The (11-20) surface of ordered Si0.5Ge0.25Sn0.25 (R3m, rhombohedral) (8.2 Å film, hydrogen-capped) was studied in MACE-MPA-0 (machine-learned potential), where its excess energy per unit surface area vs. the bulk and free H2 molecules equals 0.125 J/m^2.
Within LDA, the (010) surface of VW3 (Cmmm, orthorhombic) (4.4 Å film) is found to have a workfunction of 4.62 eV.
Hg substituting for Al in InGa2AlO6 (R3) (1 in 4) was studied in revPBE, where its total magnetic moment per cell equals 1 Bohr magnetons and its maximum local spin moment equals 0.118 Bohr magnetons.
Within revPBE, the (11-20) surface of ordered In0.5Ga0.5P (P3m1, trigonal) (4.0 Å film) is found to have a calculated Eg of 1.99 eV. In experiments on bulk In0.5Ga0.5P (phase not stated), the band gap is 1.8 eV.